First-principles data

compound, space group, theory, calculated band gap [eV]
YCrMoO6, No. 163, HSE06, 2.71
TiMo2S4, No. 12, r2SCAN, 0.00
Bi2MgS4, No. 12, HSE06, 2.33
Rb2GeBr2Cl4, No. 139, HSE06, 2.49